Simulation summary

| compound | space group | case | theory | remark | energy of formation [eV/atom] | experimental value |
|---|---|---|---|---|---|---|
| V0.733Ni0.267B | No. 63 | random solid solution | DFT-r2SCAN | - | -0.65 | - |
| YNiSn | Pnma | - | DFT-r2SCAN | - | -0.71 | - |
| CoGa0.733Zr0.267 | No. 221 | random solid solution | DFT-r2SCAN | - | -0.23 | - |
| ZnV1.5Rh0.5O4 | No. 88 | random solid solution | r2SCAN+U | - | -2.06 | - |
| WTe1.5Se0.5 | P63/mmc | random alloy | r2SCAN+rVV10 | - | -0.20 | - |
| FeCo0.233Si0.767 | Pm-3m | random alloy | DFT-r2SCAN | - | -0.15 | - |
| SnPb7Te8 | No. 225 | - | r2SCAN+rVV10 | - | -0.46 | - |
| W0.5Mo0.5S2 | No. 194 | random solid solution | r2SCAN+rVV10 | - | -0.96 | - |
| La0.75Y0.25VO3 | No. 14 | random solid solution | r2SCAN+U | - | -3.26 | - |
| CoBaO2 | No. 152 | - | r2SCAN+U | - | -2.09 | - |
| Hf0.619Mo0.381S2 | P-3m1 | random alloy | r2SCAN+rVV10 | - | -1.35 | - |
| VCa5O6 | No. 12 | - | r2SCAN+U | - | -3.08 | - |
| YLuO3 | Ia-3 | random alloy | DFT-r2SCAN | - | -3.86 | - |
| Al4CuIrBa2 | No. 38 | - | DFT-r2SCAN | - | -0.50 | - |
| GaIn3N4 | No. 8 | - | DFT-r2SCAN | - | -0.19 | - |
| CdGe0.25Si0.75P2 | I-42d | random alloy | DFT-r2SCAN | - | -0.26 | - |
| chalcopyrite CdSnP2 | I-42d | - | r2SCAN+rVV10 | - | -0.16 | formation enthalpy -0.233 eV/atom |
| YMgAl0.476In0.524 | No. 189 | random solid solution | DFT-r2SCAN | - | -0.45 | - |
| Li2PaBr6 | P-31m | - | r2SCAN+rVV10 | - | -1.72 | - |
| Hf1.25Y3.75Ge4 | No. 62 | random solid solution | DFT-r2SCAN | The cell didn't keep the structure that is given, since it was strained by 6%, so its values are those of a distorted form | -0.90 | - |
| CuAl0.75B0.25Se2 | I-42d | random alloy | DFT-r2SCAN | - | -0.59 | - |
| Ge0.75Rh0.25Se | No. 62 | random solid solution | r2SCAN+rVV10 | The cell didn't keep the structure that is given, since its atoms moved up to 2.2 Å from their sites, so its values are those of a distorted form | -0.20 | - |
| MoTa2O6 | No. 12 | - | DFT-r2SCAN | - | -2.58 | - |
| CdSn0.367Si0.633P2 | No. 122 | random solid solution | r2SCAN+rVV10 | - | -0.23 | - |